formula	symmetry	system	method	remark	result
Zr2TiVSi4	Pmm2	-	DFT-LDA	-	density of states within about 0.2 eV of the Fermi energy 0.541 states/eV per atom
magnesium metal	Im-3m	-	PBEsol+SOC	-	density of states within about 0.2 eV of the Fermi energy 0.424 states/eV per atom; elastic stiffness c11 36.73 GPa; elastic stiffness c12 37.73 GPa; elastic stiffness c44 32.29 GPa
ZrTi2PdSi4	Pm	-	vdW-DF-cx	doubtful: the average over energy may be far from the value at the Fermi level itself, and can even change the other way	density of states within about 0.2 eV of the Fermi energy 0.609 states/eV per atom
Sn3As2	Pn-3m	same cell size and shape as Zn3As2	DFT-LDA	-	density of states within about 0.2 eV of the Fermi energy 0.305 states/eV per atom
Ag5NiSn2	Pmm2	uniaxially strained by +0.8% along [001]	DFT-LDA	-	density of states within about 0.2 eV of the Fermi energy 0.330 states/eV per atom; strain energy per atom 0.344 meV atom⁻¹; longitudinal stress in uniaxial tension (+) or compression (−) 0.711 GPa
TiNbB2	P4/mmm	same cell size and shape as TiNbC2	DFT (PBE)	-	density of states within about 0.2 eV of the Fermi energy 0.319 states/eV per atom; average band velocity magnitude at E_F 7.178 10⁵ m/s; Hill-averaged shear modulus G_H 155.2 GPa; Young's modulus (Voigt–Reuss–Hill average) 397.5 GPa; elastic stiffness c11 493.4 GPa; elastic stiffness c12 292.5 GPa
SnSi7	P3m1	(0001) plane strained biaxially by -1%	GFN1-xTB (tight binding)	-	density of states within about 0.2 eV of the Fermi energy 0.113 states/eV per atom; strain energy per atom 2.404 meV atom⁻¹; ⟨σ_∥⟩ (tension positive) -1.548 GPa
GaBAsSb	Pmm2	uniaxially strained by -1.5% along [100]	AM05	-	density of states within about 0.2 eV of the Fermi energy 0.060 states/eV per atom
MoAg	Cmmm	+3% uniaxial strain along [100]	DFT (PBE)	-	density of states within about 0.2 eV of the Fermi energy 0.703 states/eV per atom; average band velocity magnitude at E_F 5.575 10⁵ m/s
Au2AgIn2	P3m1	-	r2SCAN+D3(BJ)	doubtful	density of states within about 0.2 eV of the Fermi energy 0.322 states/eV per atom
bismuth monotelluride	R-3m	(0001) plane strained biaxially by +1%	r2SCAN meta-GGA	-	density of states within about 0.2 eV of the Fermi energy 0.637 states/eV per atom
SrCaPI	P4/mmm	-	DFT (PBE)	-	density of states within about 0.2 eV of the Fermi energy 0.132 states/eV per atom